We ran r²SCAN on rhombohedral ordered SnS0.2Se0.6Te0.2 (space group #160) (remark: doubtful: the gap is so narrow that the bands may be inverted) and found that its electron effective mass is 0.15 m₀.
We ran GGA-PBEsol on ZnScInSSe3 (space group P1) and found that its electron effective mass is 0.71 m₀.
When rhombohedral ordered AlP0.25As0.5Sb0.25 (space group #160) is calculated with GGA-PBEsol, the electron effective mass is 0.33 m₀.
We ran r2SCAN+rVV10 on BaMgO2 (space group P4/nmm) and found that its electron effective mass is 0.51 m₀.
When rhombohedral Na2Li2BaP2 (space group #166) is calculated with GGA-PBEsol, the electron effective mass is 0.38 m₀.
When tetragonal BeAg2TiO4 (space group #121) is calculated with r2SCAN+D3(BJ), the electron effective mass is 0.51 m₀.
We ran r²SCAN on triclinic RbCdBiBr3Cl3 (space group #1) (remark: doubtful) and found that its electron effective mass is 1.10 m₀.
We ran HISS on MgAg2SiTe4 (space group I-4) (remark: doubtful) and found that its electron effective mass is 0.17 m₀.
When tetragonal CsNaCdTe2 (space group #119) is calculated with LDA, the electron effective mass is 0.15 m₀.
We ran r2SCAN+rVV10 on trigonal NaSnGaF6 (space group #143) and found that its electron effective mass is 0.72 m₀.
We ran optB88-vdW on rhombohedral Ba2AuN (space group #160) and found that its electron effective mass is 0.24 m₀.
We ran HLE17 on CaWSe4 (space group I41/a) and found that its electron effective mass is 0.92 m₀.
We ran GGA-PBEsol on cubic KMgRhH6 (space group #216) and found that its electron effective mass is 0.52 m₀.
We ran mBEEF on monoclinic ordered LiTe0.5S1.5 (space group #9) (remark: doubtful) and found that its electron effective mass is 0.52 m₀.
When BaGaTaO5 (space group C2/c) is calculated with vdW-DF-cx, the electron effective mass is 0.66 m₀.
We ran r²SCAN on Rb4H4TeS3 (space group Cm) and found that its electron effective mass is 0.44 m₀.